Task: estimate the PBEsol+D3(BJ) result for K2TeBr3Cl3 in Cm.
Answer: hole mass (harmonic mean over directions) 0.886 m_e

Q: What does r2SCANh give for strontium bismuth zirconium oxide (SrBi2ZrO6) in R3 (at 4 GPa)?
A: The calculated smallest direct gap is 4.186 eV.

Task: estimate the r2SCAN result for copper titanium telluride (Cu4TiTe4) in I-42m (-0.75% uniaxial strain along [110]) (remark: without LO-TO splitting).
Answer: highest zone-center phonon frequency 281 cm-1

Q: What does PET-OMat-S (machine-learned potential) give for Mg2PtRhCu4 intermetallic in I4/mmm?
A: The shear modulus (Hill average) is 55.02 GPa, the Young's modulus (Hill average) is 144.0 GPa, the highest zone-centre vibration of the computed cell is 320.4 cm⁻¹, the energy of mixing from MgRhCu2 and MgPtCu2 in the P4/mmm structure is 2.053 meV/atom, the Poisson's ratio (Hill average) is 0.308 and the longitudinal speed of sound in a polycrystal is 4.685 km/s.

Q: What does Stillinger-Weber (force field) give for Cd7S2Se2Te3 in R3m?
A: The volume is 29.4 Å³/atom.

Task: estimate the PBEsol result for NiAu4Li intermetallic in P4/mmm.
Answer: formation energy -0.14 eV/atom

Task: estimate the r2SCAN+D3(BJ) result for Zr2Al intermetallic in Amm2.
Answer: density of states within about 0.4 eV of the Fermi level 0.734 states/eV per atom

Task: estimate the LDA result for CdHg2ZnTe4 in Amm2.
Answer: shear modulus (Hill average) 16.52 GPa, Young's modulus (Hill average) 44.40 GPa, highest zone-centre vibration of the computed cell 172.1 cm⁻¹, energy of mixing from Cd3ZnTe4 and Hg3ZnTe4 in the Amm2 structure 0.924 meV/atom, Poisson's ratio (Hill average) 0.344 and longitudinal speed of sound in a polycrystal 3.140 km/s

Q: What does TPSS give for hcp Hf in P63/mmc?
A: The resistivity times mean free path, ρλ (in the basal plane) is 15.18 10⁻¹⁶ Ω m² and the resistivity times mean free path, ρλ (along c) is 11.49 10⁻¹⁶ Ω m².

Q: What does WC give for calcium scandium oxide (Ca2Sc2O5) in C2/m?
A: The calculated band gap is 3.30 eV.

Q: What does PBEsol give for iron tin silicide (Fe9Sn2Si) in Immm?
A: The formation energy is -0.08 eV/atom.

Q: What does rVV10 give for alpha-O in C2/m (remark: doubtful)?
A: The volume is 16.9 Å³/atom.

Q: What does r2SCAN give for Al5As4Sb in Imm2?
A: The lowest optical phonon at the zone centre (negative if imaginary) is 67.87 cm⁻¹, the mean lattice thermal conductivity at 300 K is 46.60 W/(m K) and the mean lattice thermal conductivity at 300 K with a single isotope of each element is 47.19 W/(m K).

Q: What does PET-OMAD-S (machine-learned potential) give for NbSi3C4 in R3m?
A: The volume is 11.2 Å³/atom.

Task: estimate the optPBE-vdW result for MgCdInBi intermetallic in Pmmm.
Answer: volume 26.8 Å³/atom

Q: What does PET-MAD-S 1.6 (machine-learned potential) give for Sc5Au intermetallic in C2/m (remark: without LO-TO splitting)?
A: The highest zone-center phonon frequency is 239 cm-1.

Task: estimate the r2SCAN result for barium gold oxide (BaAuO4) in P-1 (remark: doubtful).
Answer: mean electron effective mass 1.74 m_e

Task: estimate the optB88-vdW result for Cs4Au2PSb in Amm2.
Answer: calculated band gap 0.97 eV

Task: estimate the r2SCAN result for Ag2HgSiTeSe3 in Pmn21.
Answer: volume 27.1 Å³/atom

Q: What does r2SCAN give for Cd4SSe3 in R-3m?
A: The formation energy is -0.68 eV/atom.

Q: What does r2SCAN give for BaAuInGa2 intermetallic in Imm2 (on the lattice of BaZnInGa2)?
A: The electron-phonon coupling constant λ is 0.492 and the electrons' mean free path at 300 K is 7.902 nm.

Task: estimate the vdW-DF3-opt2 result for TaNb3S8 in C2/m.
Answer: volume 18.9 Å³/atom

Task: estimate the r2SCAN result for CdZnSeTe in Pmm2 (+1% biaxial strain in the (001) plane).
Answer: longest distance from Cd to its first shell of neighbours 2.805 Å and strain normal to the (001) plane -1.297 %

Q: What does r2SCAN-L give for Nb5W intermetallic in Cmmm?
A: The density of states within about 0.2 eV of the Fermi level is 1.301 states/eV per atom.